Computed values

Calculations on HfTa3C2As2 (space group P3m1) with HSE yield a computed band gap of 0.00 eV. Calculations on CdSnGeZnO4 (space group Pm) with r²SCAN yield a volume of 14.5 Å³/atom. With GGA-PBEsol, we obtain for Zr3HfZn4 (space group P4/mmm) a density of states within about 0.2 eV of the Fermi level of 0.269 states/eV per atom, a shear modulus (Hill average) of 51.47 GPa, a Young's modulus (Hill average) of 135.2 GPa, an elastic constant C11 of 156.7 GPa, an elastic constant C12 of 101.1 GPa and an elastic constant C13 of 103.9 GPa. With DFT-LDA, we obtain for ScIrCoIn (space group F-43m) a density of states within about 0.2 eV of the Fermi level of 0.370 states/eV per atom and a mean Fermi velocity of 3.121 10⁵ m/s. With r²SCAN, we obtain for tetragonal caesium azide a formation energy of -0.19 eV/atom. Experimentally, it has a formation enthalpy of -2.4 kcal/mol (298 K). Calculations on GeSi7 (space group Cm) ((001) biaxial strain, ε = -0.8%) with LC-ωPBE yield a computed band gap of 5.18 eV. Calculations on CsRbLi2I4 (space group Imm2) ((100) biaxial strain, ε = -1%) with r²SCAN yield a lattice constant a of 4.750 Å, a lattice constant b of 8.200 Å, a lattice constant c of 16.91 Å, a density of 3.732 g/cm³, a mean distance to the nearest neighbour of 3.009 Å and a shortest distance from Cs to its first shell of neighbours of 3.791 Å. Calculations on RbBaBi (space group P4/nmm) with HSE yield a computed band gap of 1.03 eV. Calculations on Ag2PbCl4 (space group C2/m) with r²SCAN (remark: without LO-TO splitting) yield a highest zone-center phonon of 226 cm-1. Calculations on ZrAs (zirconium monoarsenide) (space group P6_3/mmc) (starting prototype: NiAs) with RPA@r²SCAN (remark: doubtful: it includes the strain energy of another functional's geometry) yield an energy relative to the P63/mmc structure of 72.06 meV/atom. With MACE-MPA-0 (machine-learned potential), we obtain for Cs2Ag2TiSe4 (space group C222) (remark: without LO-TO splitting) a highest zone-center phonon of 290 cm-1. With r²SCAN+rVV10, we obtain for Ba2V3O9 (space group P2_1) ((001) biaxial strain, ε = -0.5%) a computed band gap of 0.81 eV.